When Rb4Ra2SnAs4 in Cc, monoclinic is calculated with r²SCANh, the ΔH_f is -0.8 eV per atom. When Ca2CoFeO6 in P21/c, monoclinic is calculated with r²SCAN+U, the average volume per atom is 11 Å³/atom. When PtSnBr6 in R-3 is calculated with HSE06 hybrid DFT, the calculated lowest direct bandgap is 1.53 eV. When LuNi4B in P6/mmm, hexagonal is calculated with r2SCAN meta-GGA, the net magnetization is 0.0 μB/atom. We ran PBE disordered spins, mean field on MnNiBe2 in Fm-3m, cubic (transition: Curie) and found that its mean-field Curie temperature from disordered local moments is 977 K. When Y2Se3 in Fddd, orthorhombic is calculated with DFT (PBE), the average volume per atom is 29 Å³/atom. We ran r²SCAN+rVV10 on Rb2TcBr6 in Fm-3m, cubic and found that its maximum atomic magnetic moment μ_max is 2.20 Bohr magnetons, its μ_0M_s is 0.00 T and its E(lowest non-FM order) − E(FM) is -13 meV per magnetic atom. When HgAu2S2 in Cmce, orthorhombic is calculated with HSE06 hybrid DFT, the calculated lowest direct bandgap is 2.64 eV. We ran r2SCAN meta-GGA on CaTa2O6 in Pmc21, orthorhombic and found that its elastic shear modulus is 81 GPa and its Young's modulus E is 202 GPa. We ran DFT (PBE) on ZrOs3B2 in P6/mmm, hexagonal and found that its average volume per atom is 13 Å³/atom. When AgTaF6 in Fm-3m is calculated with DFT (PBE), the crystal density is 3.84 g cm⁻³, the energy relative to the most stable decomposition products is -90 meV atom⁻¹ and the cohesive energy is 4.95 eV per atom. When Na2IrO4 in Pbam is calculated with r²SCAN+rVV10, the crystal density is 6.05 g cm⁻³, the energy relative to the most stable decomposition products is -7 meV atom⁻¹, the cohesive energy is 4.34 eV per atom and the total density of states (TDOS) at E_F is 0.56 per eV per atom. When MgBe3SiC3 in P21/m, monoclinic is calculated with r2SCAN meta-GGA, the high-frequency dielectric constant ε_∞ (r2SCAN) is 6.79. We ran r²SCAN+rVV10 on HfSCl in Pmmn, orthorhombic and found that its energy relative to the most stable decomposition products is 30 meV atom⁻¹ and its total density of states (TDOS) at E_F is 0.33 per eV per atom. We ran HSE06 hybrid DFT on LaSbOSe2 in P21/m, monoclinic and found that its ΔH_f is -1.8 eV per atom. Experiment gives BiMnO3 (phase not stated) a saturation moment per atom of 0.72 μB (bulk, low temperature, per perovskite unit cell). When BiMnO3 in Pnma, orthorhombic is calculated with r²SCAN+U+rVV10, the net magnetization is 0.8 μB/atom. We ran r²SCAN+rVV10 on CsTaAs2 in I-42d, tetragonal and found that its average volume per atom is 37 Å³/atom. When KTlSe2 in I4/mcm is calculated with r²SCAN+rVV10, the average volume per atom is 28 Å³/atom. As measured, Ag2Se (P212121) has a formation enthalpy of -9 kcal/mol (298 K). We ran r2SCAN meta-GGA on Ag2Se in Cmcm, orthorhombic and found that its ΔH_f is -0.1 eV per atom. We ran r2SCAN meta-GGA on OsGe2 in P4/mmm, tetragonal and found that its net magnetization is 0.0 μB/atom. When H6Si2O in P21, monoclinic is calculated with HSE06 hybrid DFT, the calculated lowest direct bandgap is 6.52 eV. We ran DD-r²SCANH with spin-orbit coupling on KAgNiF6 in F-43m, cubic and found that its calculated bandgap is 4.5 eV. When K2EuSnI6 in C2, monoclinic is calculated with r2SCAN meta-GGA, the maximum atomic magnetic moment μ_max is 6.94 Bohr magnetons, the μ_0M_s is 0.17 T and the E(lowest non-FM order) − E(FM) is 0.0 meV per magnetic atom. We ran r2SCAN meta-GGA on K3ZnP2H in Cm, monoclinic and found that its calculated bandgap is 1.7 eV. When ScNbO4 in I-4m2, tetragonal is calculated with HSE06 hybrid DFT, the average volume per atom is 13 Å³/atom. When PtPb2 in I4/mcm, tetragonal is calculated with r2SCAN meta-GGA, the bulk modulus is 83 GPa. When a NbV2(111) slab in Fd-3m, cubic is calculated with r2SCAN meta-GGA, the surface formation energy is 2.7 J/m2. When NbKrIBr4 in P-1, triclinic is calculated with HSE06 hybrid DFT, the calculated bandgap is 2.2 eV. We ran PBE+D3 on SbBr2F in I-4 and found that its average volume per atom is 33 Å³/atom. We ran r²SCAN+U on NiHPO4·H2O in Cmc21, orthorhombic and found that its average volume per atom is 10 Å³/atom. We ran r2SCAN meta-GGA on VNi2 in Fd-3m, cubic and found that its maximum atomic magnetic moment μ_max is 1.25 Bohr magnetons, its μ_0M_s is 0.62 T, its absolute DOS spin polarization at E_F is 19 % and its E(lowest non-FM order) − E(FM) is 16 meV per magnetic atom. When CrRuCl6 in P2/c, monoclinic is calculated with r²SCAN+U, the ΔH_f is -1.1 eV per atom.